cassiterite (SnO$_{2}$), complex formed by nitrogen replacing oxygen and nitrogen replacing oxygen, charge +2, spin 1, about C1 symmetry, nucleus: Sn with 5 O at 2.01 to 2.08 Å and 1 N at 2.24 Å, 2.93 Å from the atom with the most spin by PBEsol on HSE06 geometries (remark: the isotropic part lacks core polarization) => isotropic ¹¹⁹Sn hyperfine coupling constant A$_{iso}$ -625 MHz, anisotropic ¹¹⁹Sn hyperfine coupling constant b (A∥ = a + 2b) -26.9 MHz